Q: What does r2SCAN meta-GGA give for a Br_O center (site 1 of 3) in Cu3Sr2O5 (#65) (10% Br)?
A: The unit cell dimension a is 3.854 angstrom, the b is 22.84 angstrom, the lattice parameter c is 3.505 angstrom, the average distance from the impurity site to the 2 nearest atoms is 2.710 angstrom and the ΔV/V (per-atom volumes) is 16.94 %.

Q: What does r2SCAN meta-GGA give for Cu6NiPt (#12)?
A: The unit cell dimension a is 7.980 angstrom, the b is 3.649 angstrom and the lattice parameter c is 7.314 angstrom.